{"compound": "the gas-phase oxidative addition Rh(CH2CHCH2)(CO)2 + CH3OH → RhH(CH2CHCH2)(CH3O)(CO)2", "method": "PBE0-D3(BJ)//ωB97X-D3(BJ)", "remark": "the same calculation in ωB97M-V missed its lab check on activation energies", "activation enthalpy at 298 K (from separated reactants, singlet path) [kJ/mol]": 165.8}
{"compound": "the gas-phase silylation Sc(N(CH3)2)3 + SiH4 → Sc(N(CH3)2)2(SiH3) + HN(CH3)2", "method": "r2SCAN-D4//ωB97X-D3(BJ)", "remark": "not checked against measurements; the saddle lies below the separated products", "activation enthalpy at 298 K (from separated reactants, singlet path) [kJ/mol]": 24.1}
{"compound": "gas-phase formation of BH₂Cl and HCl from BHCl₂ and H₂ by protonolysis", "method": "CCSD(T)//ωB97X-D3(BJ)", "remark": "the same calculation in ωB97M-V missed its lab check on activation energies", "activation enthalpy at 298 K (from separated reactants, singlet path) [kJ/mol]": 149.0}
{"compound": "gas-phase oxidative addition Ir[MeNC(Me)NMe](CO)₂ + Si₂H₆ → Ir[MeNC(Me)NMe](SiH₃)₂(CO)₂", "system": "Me-amd: N,N'-dimethylacetamidinate", "method": "ωB97M-V//ωB97X-D3(BJ)", "remark": "this method missed its lab check on activation energies", "activation enthalpy at 298 K (from separated reactants, singlet path) [kJ/mol]": 37.5}
{"compound": "SiH₃I + BH₃ → SiH₄ + BH₂I (gas-phase ligand exchange)", "method": "CCSD(T)//ωB97X-D3(BJ)", "remark": "not checked against measurements; its basis overbinds saddles with such heavy atoms, so the barrier is probably too low", "activation enthalpy at 298 K (from separated reactants, singlet path) [kJ/mol]": 46.8}
{"compound": "Rh(CH₂CHCH₂)(CO)₂ + In(CH₃)₃ → Rh(CH₃)(CO)₂ + In(CH₂CHCH₂)(CH₃)₂ (gas-phase ligand exchange)", "method": "r2SCAN-D4//ωB97X-D3(BJ)", "remark": "not checked against measurements; the saddle lies below the separated products", "activation enthalpy at 298 K (from separated reactants, singlet path) [kJ/mol]": 27.5}
{"compound": "Co(CH₂CHCH₂)(CO)₃ + SiH₂I₂ → CoI(CO)₃ + SiH₂ICH₂CHCH₂ (gas-phase ligand exchange)", "method": "PW6B95-D3(BJ)//ωB97X-D3(BJ)", "remark": "not checked against measurements", "activation enthalpy at 298 K (from separated reactants, triplet path) [kJ/mol]": 94.7}
{"compound": "gas-phase protolysis Rh(cod)Cp + HBr → Rh(cod)Br + CpH", "system": "cod: 1,5-cyclooctadiene", "method": "PBE0-D3(BJ)//ωB97X-D3(BJ)", "remark": "the same calculation in ωB97M-V missed its lab check on activation energies; the saddle lies below the separated products", "activation enthalpy at 298 K (from separated reactants, singlet path) [kJ/mol]": 42.2}